DFT results

Crystal; Theory; Remark; Transition-state energy relative to the adsorbed reactant [eV]
the reaction CC(O)CCO* → 2 CCO* on Mo(321); RPBE//rev-vdW-DF2; -; 0.92
decomposition of surface-bound CH3C(C)C(CH2)CH3 to surface-bound CH3C(CH2)C(C)CH2 and hydrogen adatom on Ru(10-15); rev-vdW-DF2; this method missed its lab check; 0.13